Computed values

Task: estimate the EAM (force field) result for Fe8Co4Ni3Pd (space group Pmm2) (remark: doubtful: the cell and its end members may not have kept one structure).
Answer: ΔH<sub>mix</sub> relative to Fe<sub>2</sub>CoNi (Pmma) and Fe<sub>2</sub>CoPd (Pmma) 10.96 meV atom⁻¹